CuSe2(001)/Cu3Al(001) interface by r²SCAN+rVV10 → work of separation 1.83 J/m², shortest distance across 2.37 Å, contact potential 0.710 eV
VN(100)/As2Se3(010) interface by r²SCAN+rVV10 (remark: this method failed a lab check: work of separation) → work of separation 0.508 J/m²
Sb2S3(100)/InGaSb2(100) [zincblende (110)] interface by r²SCAN+rVV10 → work of separation 0.238 J/m², shortest distance across 2.79 Å, interface dipole -0.119 eV
Im-3m Na(110) on P63/mmc Zr(0001), fit 3 by r²SCAN+rVV10 → work of separation 1.22 J/m², shortest distance across 3.23 Å, contact potential -1.48 eV
Cr2O3(01-12)/YScO3(110) interface by r²SCAN+rVV10 → work of separation 2.31 J/m², shortest distance across 1.87 Å, interface dipole -0.0514 eV
P63/mmc Cr2AlC(10-10) on Pmn21 AgCd2GaS4(010) by r²SCAN+rVV10 (remark: this method failed a lab check: work of separation) → work of separation 0.875 J/m²
Al(100)/BaGeO3(001) interface by r²SCAN+rVV10 (remark: this method failed a lab check: work of separation) → work of separation 0.794 J/m²
Cmcm BaPd(010) on Fm-3m TaN(100) by r²SCAN+rVV10 → work of separation 0.863 J/m², shortest distance across 2.83 Å, contact potential -0.938 eV
P-4m2 InGaSb2(100) [zincblende (110)] on R3m BaTiO3(11-20), fit 2 by r²SCAN+rVV10 → work of separation 0.606 J/m², shortest distance across 1.87 Å, interface dipole 0.689 eV
NbRuSb(100)/SnSe(010) (Cmcm) interface by r²SCAN+rVV10 → work of separation 1.49 J/m², shortest distance across 2.50 Å, interface dipole -0.0916 eV
SiC(110) (F-43m)/hexagonal BN(0001) interface by r²SCAN+rVV10 → work of separation 0.373 J/m², shortest distance across 3.22 Å, interface dipole 0.495 eV
La2SiO5(010)/Mg4Ta2O9(0001) interface by r²SCAN+rVV10 → work of separation 1.42 J/m², shortest distance across 1.92 Å, interface dipole 0.344 eV
Fe2B(001)/Zr3GeO8(001) interface by r²SCAN+rVV10 (remark: this method failed a lab check: work of separation) → work of separation 2.26 J/m²
VN(100)/Ti2N(210) interface by r²SCAN+rVV10 → work of separation 3.91 J/m², shortest distance across 1.98 Å, contact potential -0.295 eV
SnO2(100)/Mg3Sb2(10-11) interface by r²SCAN+rVV10 → work of separation 1.30 J/m², shortest distance across 1.91 Å, interface dipole 1.65 eV
ZrSi2(021)/TmAu(110) interface by r²SCAN+rVV10 → work of separation 2.36 J/m², shortest distance across 2.45 Å, contact potential 1.28 eV
Li(100)/Mo3Ga(100) interface, coincidence cell 3 by r²SCAN+rVV10 → work of separation 2.21 J/m², shortest distance across 2.57 Å, contact potential -1.68 eV
Mo2GaC(0001)/Cu(111) interface, coincidence cell 2 by r²SCAN+rVV10 → work of separation 4.25 J/m², shortest distance across 2.50 Å, contact potential 0.0149 eV
InAs(110)/rhombohedral LaAlO3(11-20) interface by r²SCAN+rVV10 → work of separation 0.793 J/m², shortest distance across 2.17 Å, interface dipole 0.537 eV
HoHg(110)/SrHg(100) interface by r²SCAN+rVV10 → work of separation 1.74 J/m², shortest distance across 2.83 Å, contact potential -0.0363 eV
GeSb2Te4(0001)/BaAgSb(0001) interface by r²SCAN+rVV10 → work of separation 0.485 J/m², shortest distance across 3.31 Å, interface dipole 2.53 eV
Ga3PO7(11-20)/K2SnCl6(100) interface by r²SCAN+rVV10 → work of separation 0.749 J/m², shortest distance across 2.19 Å, interface dipole 1.84 eV
Fm-3m NaCl(100) on F-43m Li2AgSb(110) by r²SCAN+rVV10 → work of separation 0.343 J/m², shortest distance across 2.30 Å, interface dipole -0.420 eV
La2Hf2O7(110)/InGaSb2(100) [zincblende (110)] interface by r²SCAN+rVV10 → work of separation 0.508 J/m², shortest distance across 1.89 Å, interface dipole -1.23 eV
Na2O(111)/ThO2(111) interface, coincidence cell 2 by r²SCAN+rVV10 → work of separation 0.328 J/m², shortest distance across 2.31 Å, interface dipole -0.497 eV
SrAg5(10-10)/BaMoO4(101) interface by r²SCAN+rVV10 (remark: this method failed a lab check: work of separation) → work of separation 0.567 J/m²
Ag(100)/RuO2(100) interface, coincidence cell 3 by r²SCAN+rVV10 → work of separation 1.19 J/m², shortest distance across 2.17 Å, contact potential -1.43 eV
P63/mmc V2GaC(0001) on P-4m2 AlInP2(100) [zincblende (110)] by r²SCAN+rVV10 (remark: this method failed a lab check: work of separation) → work of separation 3.02 J/m²
Pnma Cr3C(001) on I4/mcm Nb5Si3(100) by r²SCAN+rVV10 → work of separation 4.87 J/m², shortest distance across 2.40 Å, contact potential 0.465 eV
cubic ZrO2(110)/DyCl3(001) interface by r²SCAN+rVV10 → work of separation 0.392 J/m², shortest distance across 2.76 Å, interface dipole 0.280 eV
Pbcm TlF(100) on Pnna SnWO4(010) by r²SCAN+rVV10 → work of separation 0.259 J/m², shortest distance across 3.55 Å, interface dipole -0.242 eV
YF3(010)/cubic ZrO2(110) interface by r²SCAN+rVV10 → work of separation 1.19 J/m², shortest distance across 2.05 Å, interface dipole 0.888 eV